First-principles data

PBEsol gives Cu2GaAlO2Se2 [C2] a density of states within about 0.2 eV of the Fermi level of 0.062 states/eV per atom. r2SCAN gives Mn2N [P6_3/mmc, no. 194] (+3.6% biaxial strain in the (0001) plane, other dimensions held) a mean distance to the nearest neighbour of 1.983 Å, a shortest distance from N to its first shell of neighbours of 1.983 Å and a longest distance from N to its first shell of neighbours of 1.983 Å. vdW-DF2 predicts that ZnAs2Te [R3m, no. 160] has a formation energy of -0.12 eV per atom. HSE03 predicts that BaGeP [P-6m2, no. 187] has a volume of 27.2 Å³ per atom.